DFT results

| crystal | case | theory | remark | result |
|---|---|---|---|---|
| gas-phase dissociative electron attachment e⁻ + GaMe2(CF3) → GaMe(CF3)⁻ + CH3 | - | PBE0-D3(BJ)//ωB97X-D3(BJ) | not checked against measurements | thermodynamic energy threshold E_thr at 0 K 1.42 eV |
| a-InGaZnO₄ obtained at a quenching rate of 270 K ps⁻¹ | Ga atom (neighbours O at 1.80, 1.81 and 1.90 Å; nearest metal Ga at 2.83 Å; 1.53 Å from the defect) with the most spin in its sphere at an O vacancy (charge +1; the missing O was bonded to 1 In and 2 Ga; nearest metals Ga at 1.5 Å, Ga at 1.7 Å, In at 2.4 Å, In at 3.4 Å and In at 3.7 Å) | r2SCAN | not checked against measurements; a learned potential made the glass; this method's Ga and In couplings were 30 to 70% too small in two measured radicals; the isotropic part lacks core polarization; this form is never the stable one in HSE06 | isotropic ⁶⁹Ga hyperfine interaction A_iso 1240 MHz; ⁶⁹Ga principal hyperfine coupling (smallest in magnitude) 1181 MHz; ⁶⁹Ga HFC tensor principal value of intermediate magnitude 1186 MHz; gallium-69 principal hyperfine parameter A of largest magnitude 1355 MHz |
| the reactant complex of the gas-phase abstraction Al(CH3)2Cl + SiCl3 → Al(CH3)2 + SiCl4 | doublet | ωB97X-D3(BJ) | - | ΔS(298 K, 1 bar) relative to separated reactants -162.3 J/(mol K); Al···Cl separation in the additional bonding contact between the reactants 2.52 Å; Mayer bond order of the additional Al–Cl bond between the two reactants 0.35; Hirshfeld charge of the first reactant fragment -0.13 e; integrated spin density on the atoms of reactant 1 0.10 |
| dissociation of adsorbed Rh(acac)3 into adsorbed Rh(CH₃C(O)CHC(CH₂)O)(acac)2 and adsorbed H on Rh(111) | acac: acetylacetonate | r2SCAN+rVV10//rev-vdW-DF2 | the same calculation in rev-vdW-DF2 missed its lab check; the slab's lower magnetic state isn't used | forward barrier Ea,fwd, referenced to the adsorbed reactant 0.33 eV; ETS − E(gas-phase reactant) -2.94 eV |
| clean ruthenium (0001) surface | pivalic acid adsorbed, supercell area 1.01 nm², p_gas = 10 Pa | transition-state theory on rev-vdW-DF2//r2SCAN+rVV10 | this method missed its lab check on desorption | common logarithm of the fraction of sites occupied by the intact molecule at equilibrium at 250 °C, disregarding reactions -3.5 |
| TiCl₃ on Al-terminated γ-TiAl(110) | - | detailed balance with unit sticking on RPBE//rev-vdW-DF2 | the same calculation in rev-vdW-DF2 missed its lab check on binding energies; may include the slab's own magnetism | log₁₀ of the desorption rate coefficient in s⁻¹ at 200 °C -0.3; log₁₀ of the desorption rate coefficient in s⁻¹ at 300 °C 2.8; log₁₀ of the desorption rate coefficient in s⁻¹ at 400 °C 4.9 |
| gaseous Al(iPr-amd)(CH3)2 | iPr-amd: N,N'-diisopropylacetamidinate | ωB97X-D3(BJ) | - | μ 3.86 D |
| gas-phase reaction Bi(OMe)3 → BiH(OMe)2 + HCHO | - | ωB97M-V//PBE0-D3(BJ) | not checked against measurements | enthalpy of activation at 298 K (one step) 175.2 kJ mol⁻¹; Gibbs free energy of activation at 298 K and 1 bar (one step) 172 kJ mol⁻¹; Gibbs free energy of activation at 500 K and 1 bar (one step) 172 kJ mol⁻¹; Gibbs free energy of activation at 700 K and 1 bar (one step) 172 kJ mol⁻¹ |
| In-Ga-Zn oxide (amorphous, 3:1:2 metal atomic ratio) | O atom (neighbours Ga at 1.82 Å (which has 4 O), Ga at 1.90 Å (5 O), In at 2.40 Å (6 O), In at 2.45 Å (4 O); 2.19 Å from the defect) at an O vacancy (charge +1; the missing O was bonded to 2 In, 1 Ga and 1 Zn; nearest metals In at 1.7 Å, In at 1.9 Å, Ga at 2.2 Å, Zn at 3.0 Å and Ga at 3.4 Å) | r2SCAN | a learned potential made the glass; it may ionize in a larger cell; this form is never the stable one in HSE06 | spin-up minus spin-down s-electron count in the atomic PAW sphere 0.008 electrons; p-orbital spin population in the atom's PAW sphere 0.070 electrons |
| pristine rutile TiO₂(110) | etch step PF3(g) → F (on 1 Ti) + PF2 (on 1 O and 1 Ti) (PF3 breaking its P-F bond), A = 1.15 nm² per surface cell | transition-state theory on rev-vdW-DF2//r2SCAN+rVV10 | not checked against measurements; sensitive to the slab's thickness | log10 of the pseudo-first-order rate constant in s⁻¹ per free site, from the gas at 1 Torr and 25 °C -5.3; log10 of the pseudo-first-order rate constant in s⁻¹ per free site, from the gas at 1 Torr and 250 °C -2.5; log10 of the pseudo-first-order rate constant in s⁻¹ per free site, from the gas at 1 Torr and 600 °C -0.8; log10 of the kinetic constant in s⁻¹ for the adsorbed molecule passing over the barrier at 25 °C -1.3; log10 of the kinetic constant in s⁻¹ for the adsorbed molecule passing over the barrier at 250 °C 4.5; log10 of the kinetic constant in s⁻¹ for the adsorbed molecule passing over the barrier at 600 °C 7.6 |
| B3-type AlN with Y at 50% cation-site occupancy | relaxed lattice parameters and positions (zero stress), one Al₂₄Y₂₄N₄₈ SQS, no configurational averaging | r2SCAN+rVV10 | not checked against measurements | energy relative to the wurtzite-type (B4) structure 164.0 meV per formula unit |
| C at a subsurface interstitial site of Si-terminated PtSi(011) | axes b < a < c, 1.3 C atoms/nm², most stable site 2.37 to 4.73 Å deep | r2SCAN+rVV10 on rescaled rev-vdW-DF2 geometries | the same calculation in rev-vdW-DF2 missed its lab check on pure metals | C incorporation energy referenced to gaseous CH₄ minus 2 H₂ (negative means exothermic) 4.61 eV; energy with respect to surface-adsorbed C 1.11 eV |
| wurtzite AlN co-doped with Mg (8.33% of cation sites) and Ta (4.17% of cation sites) | relaxed lattice parameters and positions (zero stress), one Al₄₂Mg₄Ta₂N₄₈ SQS, no configurational averaging | r2SCAN+rVV10 | - | cell volume normalized per cation site 21.36 Å3; unit-cell c/a ratio 1.591; ⟨u⟩ 0.3831 |
| hydroxylated rutile SnO2(110), with 4.7 terminal OH and 4.7 bridging OH per nm², after adsorbing 4.7 HF per nm² | A = 1.29 nm² per surface cell | HSE06//r2SCAN+rVV10 | sensitive to the slab's thickness | Ev of the slab's upper half relative to E_vac -8.29 eV; vacuum-referenced CBM projected on the upper half of the slab -4.89 eV |
| cluster of 4 Mn atoms on the bare AlN(10-10) surface | best structure from the search, no reaction with the substrate | r2SCAN+rVV10 | this method missed its lab check; its magnetic state differs between methods; the flat form isn't level | Eb/n relative to isolated adatoms (positive = attractive) 0.34 eV; adatom detachment energy (one atom, final state an isolated adatom) 0.81 eV; Eb = (E_slab + n E_atom − E_cluster/slab)/n 2.60 eV; binding energy relative to separate adsorbed clusters of 2 and 2 atoms (positive if bound) 0.29 eV |
| solution-phase reaction SiF(NH₂)₃ + H₂O → NH₃ + SiF(OH)(NH₂)₂ (solvent: water) | 1 M undissociated species in pure water, implicit solvent only | ωB97M-V/C-PCM//B3LYP-D4 | checked against only a few measurements | Gibbs free energy of reaction at 25 °C -52.4 kJ mol⁻¹ |